First-principles data

ZrSeS (P-3m1, trigonal) by rev-vdW-DF2 → density of electronic states g(E) within roughly 0.4 eV on either side of the Fermi level 0.397 states/eV per atom
AlB5As6 (Amm2, orthorhombic) by GFN1-xTB (tight binding) (remark: without LO-TO splitting) → highest-frequency Γ mode without LO–TO splitting 947 cm-1
CdZnV2O7 (C2, monoclinic) by DFT-LDA → theoretical lowest direct band-gap energy E_dir 2.463 eV
IrNiGeSi (Pmn21), on the lattice of IrPtGeSi by DFT-LDA → density of electronic states g(E) within roughly 0.2 eV on either side of the Fermi level 0.231 states/eV per atom
FeBi2Se4, sheet, +6% biaxial strain in its plane by MS2 → net magnetization 0.57 Bohr magnetons per atom
YSc4InN6 (Cm, monoclinic), +1% biaxial strain in the (100) plane by HSE → theoretical lowest direct band-gap energy E_dir 1.655 eV
TiV2NbO8 (Cmm2) by WC → density of electronic states g(E) within roughly 0.4 eV on either side of the Fermi level 0.379 states/eV per atom, spin polarisation near the Fermi level 88.81 %, maximum local spin moment 1.092 Bohr magnetons
Ruddlesden–Popper Ba3Sn2O7 by AM05 → theoretical band gap Eg 1.46 eV
Sn7C (P-43m, cubic) by DFT-LDA → density of electronic states g(E) within roughly 0.2 eV on either side of the Fermi level 0.383 states/eV per atom
ordered Ga0.5Al0.5N (P3m1, trigonal), -1% biaxial strain in the (0001) plane by GGA-PBE (remark: doubtful: it includes the strain energy of another functional's geometry) → energy difference ΔE with respect to the unstrained lattice 7.613 meV atom⁻¹
Li2TaNbS6 (Pmc21, orthorhombic) by HSE → theoretical lowest direct band-gap energy E_dir 1.438 eV
ordered Sn0.5Ge0.5 (Imm2, orthorhombic), +3.6% uniaxial strain along [010], other dimensions held by r²SCAN → average distance from each atom to its closest neighbor 2.644 Å, shortest Sn–X distance (X in the first shell) 2.671 Å, longest Sn bond length in the first coordination shell 2.808 Å